First-principles data

compound & system & theory & remark & result \\
\hline
amorphous In-Ga-Zn oxide (In:Ga:Zn = 1:1:2) & O atom (bonded to 1 In, 2 Ga and 1 Zn; 3.45 Å from the defect) at interstitial H (charge +1; as a hydroxyl; nearest metals Ga at 2.5 Å, Zn at 2.6 Å, Zn at 2.6 Å, Ga at 2.7 Å and In at 2.7 Å) & r2SCAN & such values missed their lab check; a learned potential made the glass & ¹⁷O QCC (C_Q) 3.33 MHz; quadrupole asymmetry parameter η 0.67 \\
amorphous InGaZnO_x (In/Ga/Zn molar ratio 5/1/3) & O atom (bonded to 2 In and 1 Zn; to 2 In and 2 Zn without the defect; 1.77 Å from the defect) at interstitial H (charge -1; as a hydroxyl; nearest metals Zn at 2.6 Å, In at 2.8 Å, In at 2.9 Å, In at 3.1 Å and In at 3.1 Å) & LAK on r2SCAN geometries & such values missed their lab check; a learned potential made the glass; metals trap two of the electrons, and in HSE06 such forms are almost never as stable as charge +1; includes a lasting rearrangement of the glass & ¹⁷O QCC (C_Q) 3.27 MHz \\
low-density amorphous structure of InGaZnO$_{4}$ at 5.24 grams per cubic centimetre & O atom (bonded to 1 In, 1 Ga and 1 Zn; 2.96 Å from the defect) at an O vacancy holding one H (charge -1; as H on metal; the missing O was bonded to 1 In and 2 Zn; nearest metals Zn at 1.9 Å, In at 2.4 Å, Zn at 2.8 Å, Ga at 3.2 Å and Ga at 3.4 Å) & r2SCAN & such values missed their lab check; a learned potential made the glass; metals trap two of the electrons, and in HSE06 such forms are almost never as stable as charge +1 & ¹⁷O QCC (C_Q) 4.34 MHz; quadrupole asymmetry parameter η 0.72 \\
amorphous In$_{2}$O$_{3}$ & O atom (of a hydroxyl; neighbours In at 2.24 Å (which has 5 O), In at 2.31 Å (6 O), In at 2.44 Å (5 O); H at 0.972 Å; 0.97 Å from the defect) at interstitial H (charge -1; as a hydroxyl; nearest metals In at 2.6 Å, In at 2.7 Å, In at 2.7 Å, In at 3.2 Å and In at 3.2 Å) & LAK on r2SCAN geometries & such values missed their lab check; a learned potential made the glass; it may ionize in a larger cell; metals trap two of the electrons, and in HSE06 such forms are almost never as stable as charge +1; includes a lasting rearrangement of the glass & ¹⁷O QCC (C_Q) -6.70 MHz; quadrupole asymmetry parameter η 0.29 \\
amorphous InGaZnO_x (In/Ga/Zn molar ratio 3/1/2) & O atom (bonded to 1 Ga and 2 Zn at 1.84 to 2.00 Å), quenched sample no. 7, free of defects & r2SCAN & such values missed their lab check; a learned potential made the glass & ¹⁷O QCC (C_Q) 4.05 MHz; quadrupole asymmetry parameter η 0.53 \\
amorphous In-Zn-O with In:Zn = 1:3 & O atom (bonded to 2 In and 2 Zn at 1.95 to 2.20 Å), quenched sample no. 1, free of defects & r2SCAN & such values missed their lab check; a learned potential made the glass & ¹⁷O QCC (C_Q) 2.86 MHz; quadrupole asymmetry parameter η 0.69 \\
amorphous In-Ga-Zn oxide (In:Ga:Zn = 2:1:1) & O atom (bonded to 2 In and 1 Ga; to 1 In, 1 Ga and 1 Zn without the defect; 2.17 Å from the defect) at an O vacancy holding one H (charge -1; as H on metal; the missing O was bonded to 3 In and 1 Ga; nearest metals In at 1.8 Å, In at 2.4 Å, Ga at 2.6 Å, In at 3.5 Å and In at 3.6 Å) & r2SCAN & such values missed their lab check; a learned potential made the glass; it may ionize in a larger cell; metals trap two of the electrons, and in HSE06 such forms are almost never as stable as charge +1; includes a lasting rearrangement of the glass & ¹⁷O QCC (C_Q) 5.27 MHz; quadrupole asymmetry parameter η 0.61 \\
amorphous Ga-Zn oxide (Ga:Zn = 5:1) & O atom (bonded to 3 Ga and 1 Zn at 1.88 to 2.16 Å), defect-free, quenched sample 1 & r2SCAN & such values missed their lab check; a learned potential made the glass & ¹⁷O QCC (C_Q) 2.80 MHz; quadrupole asymmetry parameter η 0.55 \\
amorphous In-Ga-Zn oxide (In:Ga:Zn = 3:2:1) & O atom (bonded to 4 In; 3.26 Å from the defect) at interstitial H (charge -1; as H on metal; nearest metals In at 1.7 Å, Zn at 2.8 Å, In at 3.1 Å, Ga at 3.2 Å and Ga at 3.2 Å) & HSE06 on r2SCAN geometries & such values missed their lab check; a learned potential made the glass; usually not the lowest form at this charge & ¹⁷O QCC (C_Q) 1.57 MHz \\
amorphous In-Ga-Zn oxide (In:Ga:Zn = 1:2:1) & O atom (bonded to 1 In and 2 Ga; 3.79 Å from the defect) at an O vacancy (charge +2; the missing O was bonded to 3 Ga; nearest metals Ga at 2.5 Å, Ga at 2.7 Å, Ga at 3.3 Å, Zn at 3.3 Å and Zn at 3.4 Å) & HSE06 on r2SCAN geometries & such values missed their lab check; a learned potential made the glass; includes a lasting rearrangement of the glass; the sign means little, as η is near 1 & ¹⁷O QCC (C_Q) 5.45 MHz \\
amorphous InGaZnO_x (In/Ga/Zn molar ratio 10/1/1) & O atom (bonded to 3 In and 1 Zn at 1.99 to 2.24 Å), quenched sample no. 4, free of defects & r2SCAN with semicore states & such values missed their lab check; a learned potential made the glass & ¹⁷O QCC (C_Q) 1.78 MHz \\
amorphous InGaZnO_x (In/Ga/Zn molar ratio 2/3/1) & O atom (bonded to 3 In at 2.05 to 2.13 Å), quenched sample no. 2, free of defects & r2SCAN & such values missed their lab check; a learned potential made the glass & ¹⁷O QCC (C_Q) -4.09 MHz; quadrupole asymmetry parameter η 0.81 \\
amorphous InGaZnO_x (In/Ga/Zn molar ratio 2/2/1) & O atom (bonded to 2 In and 2 Ga at 1.88 to 2.40 Å), quenched sample no. 4, free of defects & LAK on r2SCAN geometries & such values missed their lab check; a learned potential made the glass; the sign means little, as η is near 1 & ¹⁷O QCC (C_Q) -1.28 MHz \\
amorphous Ga-Zn-O with Ga:Zn = 2:1 & O atom (bonded to 2 Ga and 1 Zn; 2.45 Å from the defect) at an O vacancy holding two H (charge 0; as two H on metals; the missing O was bonded to 3 Ga; nearest metals Ga at 1.6 Å, Ga at 2.2 Å, Ga at 3.1 Å, Zn at 3.2 Å and Ga at 3.3 Å) & LAK on r2SCAN geometries & such values missed their lab check; a learned potential made the glass & ¹⁷O QCC (C_Q) 4.73 MHz \\
amorphous InGaZnO_x (In/Ga/Zn molar ratio 4/2/3) & O atom (bonded to 2 In and 1 Zn; 2.93 Å from the defect) at an O vacancy holding two H (charge +2; as one H on metal and a hydroxyl; the missing O was bonded to 4 In; nearest metals In at 2.1 Å, In at 2.3 Å, In at 2.6 Å, In at 2.6 Å and In at 3.3 Å) & HSE06 on r2SCAN geometries & such values missed their lab check; a learned potential made the glass & ¹⁷O QCC (C_Q) 5.79 MHz \\
amorphous InGaZnO_x (In/Ga/Zn molar ratio 1/4/1) & O atom (bonded to 3 Ga and 1 Zn at 1.86 to 2.24 Å), quenched sample no. 2, free of defects & r2SCAN & such values missed their lab check; a learned potential made the glass & ¹⁷O QCC (C_Q) 1.32 MHz; quadrupole asymmetry parameter η 0.33 \\
amorphous In-Ga oxide (In:Ga = 2:1) & O atom (bonded to 3 In and 1 Ga; 2.44 Å from the defect) at interstitial H (charge +1; as a hydroxyl; nearest metals In at 2.5 Å, In at 2.6 Å, Ga at 2.6 Å, In at 2.6 Å and In at 2.7 Å) & LAK on r2SCAN geometries & such values missed their lab check; a learned potential made the glass & ¹⁷O QCC (C_Q) 1.65 MHz \\
amorphous In-Ga-Zn oxide (In:Ga:Zn = 3:1:1) & O atom (bonded to 3 In and 1 Ga; 3.56 Å from the defect) at interstitial H (charge -1; as a hydroxyl; nearest metals In at 2.7 Å, In at 2.7 Å, In at 3.0 Å, In at 3.3 Å and In at 3.5 Å) & HSE06 on r2SCAN geometries & such values missed their lab check; a learned potential made the glass; it may ionize in a larger cell; metals trap two of the electrons, and in HSE06 such forms are almost never as stable as charge +1 & ¹⁷O QCC (C_Q) -2.57 MHz \\
amorphous In-Zn oxide (In:Zn = 1:1) & O atom (bonded to 4 Zn; 3.12 Å from the defect) at interstitial H (charge -1; as a hydroxyl; nearest metals Zn at 2.2 Å, Zn at 2.4 Å, In at 2.6 Å, In at 2.6 Å and In at 2.7 Å) & HSE06 on r2SCAN geometries & such values missed their lab check; a learned potential made the glass; metals trap two of the electrons, and in HSE06 such forms are almost never as stable as charge +1; includes a lasting rearrangement of the glass & ¹⁷O QCC (C_Q) -2.68 MHz \\
amorphous In-Zn-O with In:Zn = 2:1 & O atom (bonded to 3 In; 3.34 Å from the defect) at interstitial H (charge -1; as a hydroxyl; nearest metals In at 2.6 Å, Zn at 2.7 Å, In at 2.7 Å, In at 2.7 Å and Zn at 2.8 Å) & HSE06 on r2SCAN geometries & such values missed their lab check; a learned potential made the glass; it may ionize in a larger cell; metals trap two of the electrons, and in HSE06 such forms are almost never as stable as charge +1 & ¹⁷O QCC (C_Q) 5.33 MHz \\
amorphous InGaZnO_x (In/Ga/Zn molar ratio 1/3/6) & O atom (bonded to 1 Ga and 3 Zn; 3.86 Å from the defect) at an O vacancy holding one H (charge -1; as H on metal; the missing O was bonded to 1 In, 1 Ga and 1 Zn; nearest metals Ga at 2.1 Å, Zn at 2.3 Å, Zn at 3.1 Å, In at 3.4 Å and Zn at 3.5 Å) & LAK on r2SCAN geometries & such values missed their lab check; a learned potential made the glass; it may ionize in a larger cell; metals trap two of the electrons, and in HSE06 such forms are almost never as stable as charge +1 & ¹⁷O QCC (C_Q) -0.85 MHz \\
amorphous In-Ga-Zn oxide (In:Ga:Zn = 2:1:2) & O atom (bonded to 2 In and 1 Zn at 1.88 to 2.17 Å), defect-free, quenched sample 1 & HSE06 on r2SCAN geometries & such values missed their lab check; a learned potential made the glass & ¹⁷O QCC (C_Q) 2.84 MHz \\